Simulation summary

crystal & system & functional & length of the shortest bond between central Ti and ligand I [angstrom] & maximum Ti–I distance (central atom to ligand) [angstrom] & minimum bond angle θ(I–Ti–I) [°] & widest I–Ti–I angle [°] \\
\hline
gaseous TiI4⁺ & doublet, cation of: titanium tetraiodide & ωB97X-D3(BJ) & 2.439 & 2.555 & 78 & 115 \\